Computed values

| formula | symmetry | case | method | remark | result |
|---|---|---|---|---|---|
| Si(110), with one H on each top Si atom, then modified (added HF: 2.4 per nm²) | - | recoil ejection of H from the surface, kick along the outward normal to the H atom, which has 1 H-Si bond to the surface and lies 0.70 Å below the highest atom, 1.25 nm² cell at 0 K | r²SCAN+rVV10 on r²SCAN geometries | the same calculation in r2SCAN missed its lab check on differences between elements' cohesive energies | frozen-atom removal energy (to take neutral H far away with every atom frozen) 3.65 eV |
| Ru(acac)3(ads) → Ru(CH3C(O)CHC(CH2)O)(acac)2(ads) + H(ads) on O-precovered Ru(10-15) (5.9 O/nm²) | - | 1.69 nm² cell, acac: acetylacetonate | optB88-vdW//rev-vdW-DF2 | the same calculation in rev-vdW-DF2 missed its lab check on clean surfaces' barriers; the layer rearranges into a higher form than its reference, and a lower one may exist; the search may have missed a lower arrangement of the layer | activation barrier from the adsorbed reactant 0.62 eV; energy of the transition state relative to the gas-phase reactant -2.83 eV; energy of the transition state less that on the clean surface, both relative to the gas 2.24 eV |
| ZrB2 | P6/mmm, no. 191 | magnesium diffusion by exchange with a vacancy, replacing zirconium, with a zirconium-site vacancy as its partner | DFT (r2SCAN) | - | Bader charge of Mg (in the lowest state) 1.68 e; magnetic moment of Mg (in the lowest state) 0 μB; relaxation volume (in the lowest state) -5.3 Å³; shortest Mg-B distance (in the lowest state) 2.50 Å; shortest Mg-Zr distance (in the lowest state) 3.15 Å |
| cubic In2O3 | - | Mo_{In}–O_{i} center, charge +1, C1 symmetry, local vibrational mode: the 2nd highest of 6 | RPBE at r²SCAN's lattice | its lab check passed, but had no case like this | harmonic wavenumber 710 cm-1 |